First-principles data

| formula | space group | case | method | remark | result | experiment |
|---|---|---|---|---|---|---|
| Al4Os5 | I4/mmm | - | r2SCAN | - | net spin moment 0.0 Bohr magnetons per atom | - |
| NaU3O8 | R-3 | - | r2SCAN+U | - | formation energy -3.3 eV per atom | - |
| Sr2Ag9Zn8 | R-3m | - | r2SCAN | - | calculated energy gap 0.0 eV | - |
| Fe2Cs4O5 | P321 | - | r2SCAN+rVV10 | - | highest magnetic moment on any atom 3.48 μB; μ_0M 0.00 T; energy of the lowest non-ferromagnetic order relative to the ferromagnetic state -318 meV per magnetic atom | - |
| Ga3Pd2RhLu3 | P-62m | - | r2SCAN | - | mean atomic volume 18 Å3/atom | - |
| MgI2 | R-3m | - | r2SCAN+rVV10 | - | formation energy -1.2 eV per atom | MgI2 (P-3m1): formation enthalpy = -87.5 kcal/mol (298 K) |
| Hf3Sc2Bi2S12 | R3 | - | r2SCAN+rVV10 | - | ρ_calc 5.47 g/cm3; cohesive energy E_c 5.20 eV per atom | - |
| CdInCl3 | Pnma | - | r2SCAN+rVV10 | - | mean atomic volume 26 Å3/atom | - |
| SmPt2In | P63/mmc | - | PBE | - | bulk modulus 117 GPa | - |
| BiAg3S3 | R3c | - | HSE06 | - | calculated E_g (direct) 2.20 eV | - |
| TcNa3O5 | R-3m | - | r2SCAN | - | mean atomic volume 16 Å3/atom | - |
| Fe3CoO6 | R3 | - | r2SCAN+rVV10 | - | net spin moment 0.5 Bohr magnetons per atom | - |
| Ag2CoSe2 | Ibam | - | r2SCAN | - | formation energy -0.1 eV per atom | - |
| KNaPdAs2 | Cmcm | - | r2SCAN | - | net spin moment 0.0 Bohr magnetons per atom | - |
| MnKHO | Cmce | - | r2SCAN+rVV10 | - | highest magnetic moment on any atom 3.33 μB; μ_0M 0.00 T; energy of the lowest non-ferromagnetic order relative to the ferromagnetic state -270 meV per magnetic atom | - |
| Co3ZnS4 | I-42m | - | r2SCAN | - | calculated energy gap 0.9 eV | - |
| MnTcB | P6_222 | - | r2SCAN | - | mean atomic volume 11 Å3/atom | - |
| Al2Ni2La | I4/mmm | - | r2SCAN | - | mean atomic volume 18 Å3/atom | - |
| OsMn | Pnma | double counting: fixed, kelvin: 600 | PBEsol+DMFT at 600 K with a fixed double counting, paramagnetic | - | calculated paramagnetic-phase band gap from dynamical mean-field theory 0.0 eV; DFT+DMFT mass enhancement factor 1.9; Sommerfeld parameter γ per f.u. in dynamical mean-field theory (DMFT) 9.8 mJ/(mol K²); largest long-lived local moment of the paramagnet along a single axis from dynamical mean-field theory 1.0 μB; largest unscreened (instantaneous) local moment along one axis within DMFT 2.36 μB | - |
| VKF6 | R-3m | - | PBE+U | - | formation energy -3.1 eV per atom | - |
| Ag3SbS4 | Pmn2_1 | - | r2SCAN | - | mean atomic volume 24 Å3/atom | - |
| NaB2F7 | C2 | - | r2SCAN | - | mean atomic volume 14 Å3/atom | - |
| EuZrP2O8 | C2/m | - | r2SCAN | - | formation energy -3.0 eV per atom | - |
| Mn2KO4 | P-1 | - | r2SCAN+U | - | formation energy -2.0 eV per atom | - |
| TiLa3Sb5 | P6_3/mcm | - | PBE | - | formation energy -1.0 eV per atom | - |
| AgCsF5 | P4/nmm | - | r2SCAN+rVV10 | - | ρ_calc 4.37 g/cm3; energy relative to competing phases 34 meV per atom; cohesive energy E_c 2.89 eV per atom | - |
| TiMnLiI6 | R3 | - | r2SCAN+U+rVV10 | the magnetic order is undecided | net spin moment 0.7 Bohr magnetons per atom | - |
| Mn3Cd2O8 | C2/m | - | r2SCAN+U | - | gravimetric capacity when filled with H 103 mAh/g; maximum strain on full H insertion 9.0 % | - |
| YNBr | C2/m | - | r2SCAN+rVV10 | - | ρ_calc 4.92 g/cm3; energy relative to competing phases 156 meV per atom; cohesive energy E_c 5.26 eV per atom | - |
| Rh2BeAl | P4/mmm | compare: mixture | BEEF-vdW against the same mixture | - | BEEF-vdW decomposition energy ΔE_d (compound minus competing-phase mixture) -9 meV per atom | - |
| LiMn2P2O8 | P1 | - | r2SCAN+U | - | mean atomic volume 11 Å3/atom | - |
| Bi2Sr4O | I4/mmm | - | HSE06 | - | calculated E_g (direct) 1.62 eV; ρ_calc 5.90 g/cm3; energy relative to competing phases -76 meV per atom | - |